First-principles data

Task: estimate the r²SCAN result for nickel substituting for lead in rock-salt PbSe (1 of 16 replaced).
Answer: lattice parameter a 6.162 Å, mean dopant-site bond length (CN = 6) 3.021 Å and lattice volume change on a per-atom basis -0.757 %